Simulation summary

crystal; space group; case; functional; formation enthalpy [eV per atom]
AgNbSe2; P63mc; -; r²SCAN+D4; -0.69
KAg₂F₄; I4/mmm; -; r²SCAN+rVV10; -1.73
HfFeH₆; F-43m; -; DFT-r2SCAN; -0.29
IrSbP; P2₁/c; -; DFT-r2SCAN; -0.64
Eu₃(BO₃)₂; R-3; -; DFT-r2SCAN; -2.98
CsTaS5; P21; -; r²SCAN+rVV10; -0.90
Co4NiCu; P-6; -; DFT-r2SCAN; 0.07
Na₂U₃O₁₀; I4/mmm; spin polarisation off; r²SCAN+U; -2.88